We ran r²SCAN on the amorphous-SiO2/mostly crystalline HfO2 interface with an oxide layer of Ce and Nb in a 50:50 ratio (remark: a learned potential made the glass) and found that its threshold voltage shift is -0.477 V, its thickness increase is 3.208 angstrom and its per-cation energy referenced to the corresponding crystalline oxide is 0.270 eV. We ran r2SCAN+rVV10 on P6_3cm GdInO3(11-20) with a F-43m SiGe(110) overlayer and found that its W_sep is 1.46 J/m^2, its shortest interatomic distance across the interface is 1.64 angstrom and its dipole potential step across the interface is 1.00 eV. When the BaxSr1−xHfO3 (x = 0.5)/SrSnO3 heterojunction grown on Ba0.5Sr0.5HfO3(001) is calculated with a dielectric-dependent hybrid + SOC, the VBM of the first layer relative to the second layer is 0.137 eV, the calculated band gap Eg of the first layer is 6.000 eV and the calculated band gap Eg of the second layer is 3.923 eV. We ran r²SCAN on PtSn4 on an AlGaSb2(110) substrate and found that its interfacial energy is 0.45 J/m^2. We ran r²SCAN on the interface between crystalline Zr3Sc and a-Al2O3, with 4.5 O/nm² at the interface (remark: a learned potential made the glass; this method failed its lab check) and found that its effective work function is 3.394 eV. We ran r2SCAN+rVV10 on P4/mbm V3B2(201) on P-4m2 InGaP2(112) [zincblende (110)] (remark: this method failed a lab check: work of separation) and found that its W_sep is 2.55 J/m^2. We ran r2SCAN with hybrid band edges on amorphous Al0.7Zr0.3O1.65 on 4H-SiC (remark: a learned potential made the glass) and found that its VBM of the semiconductor relative to the insulator is 2.525 eV. When monolayer MoS2 in contact with Co(0001) is calculated with r2SCAN+rVV10 with HSE06 band edges (remark: this method failed a lab check: a barrier's change between two contacts, against spectra), the n-type Schottky barrier is 0.696 eV and the p-type Schottky barrier is 1.381 eV. When I4/mcm Ta2Ni(211)/C2/c Ta2O5(110) is calculated with r2SCAN+rVV10 with HSE06 band edges (remark: this method failed a lab check: a barrier's change between two metals on one substrate), the n-type Schottky barrier is 0.52 eV and the p-type Schottky barrier is 4.17 eV. When the amorphous-SiO2/mostly crystalline HfO2 interface with an oxide layer of Be and Ce in a 50:50 ratio is calculated with r2SCAN with HSE06's opening (remark: a learned potential made the glass), the calculated slab band gap is 2.694 eV. When the I-42d CuInSe2(101)/I-42d AgAlSe2(101) heterojunction is calculated with r2SCAN+rVV10 with dielectric-dependent hybrid r2SCAN band edges (remark: not checked against measurements), the VBM of the film relative to the substrate is 0.98 eV and the CBM of the film relative to the substrate is -1.03 eV. When PtSi on a Si(110) substrate, with interfacial Sn is calculated with r2SCAN with HSE06 band edges (remark: this method failed its lab check), the n-type Schottky barrier is 0.71 eV and the p-type Schottky barrier is 0.41 eV. We ran r2SCAN with HSE06 band edges on the interface between Cd3La and a-Al2O3 (remark: a learned potential made the glass; doubtful) and found that its p-type Schottky barrier is 4.747 eV. We ran HSE06 + SOC on the MgTe/Hg0.3125Cd0.6875Se0.125Te0.875 heterojunction grown on MgTe(001) and found that its CBM of the second layer relative to the first layer is -1.578 eV, its VBM of the first layer relative to the second layer is -0.805 eV, its calculated band gap Eg of the first layer is 3.003 eV and its calculated band gap Eg of the second layer is 0.619 eV. We ran r2SCAN+rVV10 on C2/c Ta2O5(110) with a Fd-3m YIr2(111) overlayer and found that its shortest interatomic distance across the interface is 2.15 angstrom and its dipole potential step across the interface is -1.33 eV. When the interface between largely disordered Ba3Zr and a-Al2O3 is calculated with r2SCAN with HSE06 band edges (remark: a learned potential made the glass; doubtful), the p-type Schottky barrier is 5.463 eV. We ran r2SCAN+rVV10 on Pnma SrIn2O4(001) with a P4_2/mnm ZnF2(100) overlayer and found that its W_sep is 1.86 J/m^2, its shortest interatomic distance across the interface is 1.86 angstrom and its dipole potential step across the interface is 0.96 eV. When a HfSeS/WSeTe heterobilayer is calculated with r2SCAN+rVV10 (remark: unreliable, as it has next to no gap), the adhesion energy is 15.85 meV/Å², the interlayer spacing is 3.604 angstrom and the interlayer dipole step is 0.18 eV. When β-Al0.25Ga1.75O3/β-Ga2O3 on β-Al0.25Ga1.75O3(010) is calculated with a dielectric-dependent hybrid + SOC (remark: this method failed a lab check: barrier for holes), the VBM of the first layer relative to the second layer is 0.030 eV. We ran r2SCAN+rVV10 on P-3m1 Ge2Sb2Te5(0001) with an I4/mmm MoSi2(101) overlayer (remark: this method failed a lab check: work of separation) and found that its W_sep is 0.92 J/m^2. When Fd-3m PrPt2(111)/Fm-3m SrF2(111) is calculated with r2SCAN+rVV10 with HSE06 band edges (remark: this method failed a lab check: a barrier's change between two metals on one substrate; 4f levels left out), the n-type Schottky barrier is 2.50 eV and the p-type Schottky barrier is 6.57 eV. When the a-Al0.6Hf0.4O1.46N0.16/GaN insulator-semiconductor interface is calculated with r2SCAN with hybrid band edges (remark: a learned potential made the glass; this method failed a lab check: barrier for electrons), the CBM of the insulator relative to the semiconductor is 2.243 eV. We ran r2SCAN+rVV10 on P63/mcm Hf5Si3(10-10) on Fm-3m Yb(110) and found that its W_sep is 2.38 J/m^2 and its shortest interatomic distance across the interface is 2.94 angstrom. We ran r2SCAN+rVV10 with HSE06 band edges on Cmc21 MoP2(010) on Pca21 ZrO2(100) (remark: this method failed a lab check: a barrier's change between two metals on one substrate) and found that its n-type Schottky barrier is 0.89 eV and its p-type Schottky barrier is 4.61 eV.